Compound & Symmetry & System & Theory & Remark & Energy of substitution [eV] \\
\hline
KH3O2 & P21/c & Rb substituting for K, 1 in 8 & PET-OMat-S (machine-learned potential) & - & 0.11 \\
Zn₂HgMg₃Te₆ & P3m1, No. 156 & Tl replacing Hg (Tl_{Hg}), on 1 of 4 sublattice sites & r²SCAN+rVV10 & doubtful: it includes the strain energy of another functional's geometry & 0.65 \\
Ta₂Sr₂O₇ & Cmcm, No. 63 & As replacing O (As_{O}) (site 4 of 5), on 1 of 28 sublattice sites & r2SCAN meta-GGA & - & 6.59 \\
ZrHfAsP & P6₃mc, No. 186 & Sb replacing P (Sb_{P}), on 1 of 8 sublattice sites & r²SCAN+SOC & doubtful: it includes the strain energy of another functional's geometry & 2.68 \\